Task: estimate the r²SCAN+rVV10 result for ScPd$_3$(111) (Pm-3m) on a Pd(111) (Fm-3m) substrate.
Answer: work of separation 3.99 J/m², shortest distance across 2.75 Å and contact potential -0.790 eV

Task: estimate the r²SCAN+rVV10 result for CoSn(10-10) (P6/mmm) on an Au(100) (Fm-3m) substrate, coincidence cell 3.
Answer: work of separation 2.51 J/m², shortest distance across 2.50 Å and contact potential -0.782 eV

Task: estimate the HSE06 with r²SCAN's spin-orbit shift result for the PtSe$_2$/Sb$_2$Te$_3$ vdW heterojunction.
Answer: calculated lower sheet's gap 0.718 eV and calculated upper sheet's gap 1.74 eV

Task: estimate the r²SCAN+rVV10 with HSE06 band edges result for a film of Zr$_3$GeO$_8$(001) (I-42m) on GaF$_3$(01-12) (R-3c).
Answer: valence offset (film less substrate) 2.70 eV and conduction offset (film less substrate) 0.650 eV

Task: estimate the r²SCAN+rVV10 result for Fm-3m Ag(110) on Cmcm FeAl6(001).
Answer: work of separation 2.40 J/m², shortest distance across 2.49 Å and contact potential 0.136 eV

Q: What does DFT-r2SCAN give for trigonal mercury nickel sulfide (HgNi$_2$S$_3$) (#164)?
A: The density is 6.76 g/cm³, the energy above competing phases is 0 meV/atom, the cohesive energy is 3.51 eV/atom and the states at Fermi level is 0.18 per eV per atom.

Q: What does DFT-r2SCAN give for orthorhombic cobalt gallium germanide (CoGaGe$_2$) (#63)?
A: The density is 7.65 g/cm³, the energy above competing phases is 167 meV/atom, the cohesive energy is 3.77 eV/atom and the states at Fermi level is 0.32 per eV per atom.

Q: What does r²SCAN+rVV10 give for Cu$_2$SnTe$_3$(010) (Imm2) on a NbSb$_2$(20-1) (C2/m) substrate?
A: The work of separation is 0.631 J/m², the shortest distance across is 2.56 Å and the contact potential is -0.146 eV.

Task: estimate the r²SCAN+rVV10 result for Nb$_2$GaC(0001) (P6$_3$/mmc) on a Sc$_2$Si$_2$O$_7$(110) (C2/m) substrate (remark: this method failed a lab check: work of separation).
Answer: work of separation 1.72 J/m²

Task: estimate the r²SCAN+rVV10 result for NdS(100) (Fm-3m) on a PdP$_2$O$_6$(010) (Pmna) substrate.
Answer: shortest distance across 2.30 Å

Task: estimate the r²SCAN+rVV10 result for Mn$_2$Au(001) (I4/mmm) on a HoHg(100) (Pm-3m) substrate.
Answer: work of separation 3.54 J/m², shortest distance across 2.81 Å and contact potential 1.32 eV

Task: estimate the r²SCAN+rVV10 with HSE06 band edges result for a film of Sr$_3$GeO(100) (Pnma) on InGaAs$_2$(100) (P-4m2) [zincblende (110)].
Answer: valence offset (film less substrate) 0.218 eV and conduction offset (film less substrate) 0.317 eV

Q: What does r²SCAN+rVV10 with HSE06 band edges give for a film of Ca$_3$WO$_6$(010) (P2$_1$/c) on Gd$_2$O$_3$(110) (Ia-3) (remark: 4f levels left out)?
A: The valence offset (film less substrate) is -0.465 eV and the conduction offset (film less substrate) is -1.24 eV.

Q: What does r²SCAN+rVV10 with HSE06 band edges give for a film of PrAlO$_3$(11-20) (R-3c) on Si$_2$N$_2$O(110) (Cmc2$_1$), coincidence cell 2 (remark: 4f levels left out)?
A: The valence offset (film less substrate) is -0.844 eV and the conduction offset (film less substrate) is -2.05 eV.

Q: What does DFT-r2SCAN give for V3SiC (Cmcm)?
A: The shear modulus is 125 GPa and the Young's modulus is 318 GPa.

Task: estimate the r²SCAN+rVV10 result for WB(001) (I4$_1$/amd) on a TiP$_2$S$_6$(110) (Fdd2) substrate.
Answer: shortest distance across 1.82 Å and interface dipole -0.882 eV

Q: What does r²SCAN+rVV10 with HSE06 band edges give for TaN(10-11) (P-62m) deposited on Bi$_4$Si$_3$O$_{12}$(100) (I-43d) (remark: this method failed a lab check: a barrier's change between two metals on one substrate)?
A: The electron barrier is 2.24 eV and the hole barrier is 2.59 eV.

Task: estimate the r²SCAN+rVV10 with HSE06 band edges result for NbRu(101) (P4/mmm) deposited on Ca$_4$Bi$_2$O(001) (I4/mmm) (remark: this method failed a lab check: a barrier's change between two metals on one substrate).
Answer: electron barrier 0.783 eV and hole barrier 0.140 eV

Task: estimate the r²SCAN+rVV10 result for CuPN$_2$(101) (I-42d) on a SrBi$_2$O$_4$(100) (C2/m) substrate.
Answer: work of separation 0.637 J/m², shortest distance across 1.92 Å and interface dipole 1.11 eV

Task: estimate the HSE06+SOC result for the Zn$_x$Cd$_{1-x}$Se (x = 0.375)/Hg$_{0.5}$Zn$_{0.3125}$Cd$_{0.0625}$Mg$_{0.125}$S heterojunction on Zn$_{0.625}$Cd$_{0.375}$Se(001).
Answer: electron barrier from the first layer into the second -0.394 eV, hole barrier from the first layer into the second 0.306 eV, calculated first layer's gap 1.60 eV and calculated second layer's gap 1.51 eV

Q: What does r²SCAN+rVV10 give for the Sn(100)/HfO$_2$(001) (baddeleyite type) interface?
A: The spacing is 2.15 Å.

Task: estimate the r²SCAN+rVV10 result for NaCl-type LuTe.
Answer: magnetic moment 0.00 μB per atom

Q: What does r²SCAN+rVV10 give for PtSe$_2$(0001) (P-3m1) on a TiB$_2$(10-12) (P6/mmm) substrate?
A: The work of separation is 2.01 J/m², the shortest distance across is 2.05 Å and the contact potential is 1.48 eV.

Task: estimate the r²SCAN+rVV10 result for Sn(110) (I4$_1$/amd) on a FeNi(101) (P4/mmm) substrate.
Answer: work of separation 2.63 J/m², shortest distance across 2.42 Å and contact potential -0.661 eV